Calculations on AgZnVO4 (I-4, no. 82) with r²SCAN yield a net spin moment of 0.00 μ_B/atom.
With r²SCAN, we obtain for SrEu3O4 (Pm-3m, no. 221) a net spin moment of 2.62 μ_B/atom.
Calculations on Ni2SBr2 (P-3m1) with r2SCAN+rVV10 yield a net spin moment of 0.00 μ_B/atom.
Calculations on Ca2Ni5O8 (C2/m, no. 12) with r2SCAN+U yield a net spin moment of 0.27 μ_B/atom.
Calculations on perovskite sodium manganese trifluoride with r2SCAN+U yield a net spin moment of 0.00 μ_B/atom.
Calculations on RbCuCl4 (C2/c, no. 15) with r2SCAN+rVV10 yield a net spin moment of 0.00 μ_B/atom.
With r²SCAN, we obtain for RbMnCrTe2 (I-4m2, no. 119) a net spin moment of 0.00 μ_B/atom.
Calculations on KCr3O8 (C2/m, no. 12) with GGA-PBE yield a net spin moment of 0.00 μ_B/atom.